rhombohedral perovskite LaAlO3, Bi on Al's site, in its lowest form at each charge; DD-r2SCAN (remark: rough, as the host's stress is far from linear; not checked against measurements); pressure coefficient of ε(+2/0) − EV 37 meV/GPa; pressure coefficient of the energy separation from the (+2/0) level up to the CBM -45 meV/GPa
α-quartz silicon dioxide (space group P3221, No. 154), hafnium–magnesium defect pair (Hf_Si–Mg_Si), energetically preferred configuration in each charge state; HSE06 (remark: the pair may not be bound; depends on the cell's size; not checked against measurements); pressure coefficient of ε(-1/-2) − EV 36 meV/GPa; pressure coefficient of the energy separation from the (-1/-2) level up to the CBM 69 meV/GPa